Calculated properties

amorphous InGaZnO₄, In atom (bonded to 5 O at 2.02 to 2.35 Å), defect-free, melt-quenched sample 2 by r2SCAN (remark: such values missed their lab check, which had only other elements; a learned potential made the glass; the sign means little, as η is near 1) -> QCC C_Q for In-115 -307 MHz, quadrupole asymmetry parameter η 0.91
amorphous oxide with a metal composition of In:Ga:Zn = 4:2:3, In atom (bonded to 6 O at 2.08 to 2.32 Å), defect-free, melt-quenched sample 2 by HSE06 on r2SCAN geometries (remark: such values missed their lab check, which had only other elements; a learned potential made the glass; the sign means little, as η is near 1) -> QCC C_Q for In-115 -158 MHz
amorphous oxide with a metal composition of In:Ga:Zn = 2:2:1, In atom (bonded to 6 O at 2.01 to 2.57 Å), defect-free, melt-quenched sample 7 by HSE06 on r2SCAN geometries (remark: such values missed their lab check, which had only other elements; a learned potential made the glass) -> QCC C_Q for In-115 -398 MHz
amorphous oxide with a metal composition of In:Ga:Zn = 3:1:1, In atom (bonded to 5 O; to 6 O without the defect; 2.33 Å from the defect) at an O vacancy (charge +2; the missing O was bonded to 2 In and 2 Zn; nearest metals In at 2.2 Å, In at 2.3 Å, Zn at 2.4 Å, Zn at 2.8 Å and Zn at 3.0 Å) by HSE06 on r2SCAN geometries (remark: such values missed their lab check, which had only other elements; a learned potential made the glass) -> QCC C_Q for In-115 234 MHz
amorphous In2O3, In atom (bonded to 6 O at 2.09 to 2.53 Å), defect-free, quenched sample 1 by LAK on r2SCAN geometries (remark: such values missed their lab check, which had only other elements; a learned potential made the glass) -> QCC C_Q for In-115 -268 MHz
a-In-Ga-O (cation ratio In:Ga = 3:1), In atom (bonded to 5 O at 2.03 to 2.31 Å), defect-free, melt-quenched sample 4 by r2SCAN (remark: such values missed their lab check, which had only other elements; a learned potential made the glass) -> QCC C_Q for In-115 273 MHz, quadrupole asymmetry parameter η 0.40
a-In-Zn-O (cation ratio In:Zn = 5:1), In atom (bonded to 6 O; 2.54 Å from the defect) (the higher in coupling of 2 such) at interstitial H (charge +1; as a hydroxyl; nearest metals Zn at 2.2 Å, In at 2.5 Å, In at 2.5 Å, Zn at 2.7 Å and In at 2.8 Å) by r2SCAN (remark: such values missed their lab check, which had only other elements; a learned potential made the glass) -> QCC C_Q for In-115 166 MHz, quadrupole asymmetry parameter η 0.75
amorphous In-Ga-Zn oxide (In:Ga:Zn = 2:1:3), In atom (bonded to 5 O at 2.05 to 2.35 Å) (the higher in coupling of 2 such), defect-free, quenched sample 2 by HSE06 on r2SCAN geometries (remark: such values missed their lab check, which had only other elements; a learned potential made the glass) -> QCC C_Q for In-115 296 MHz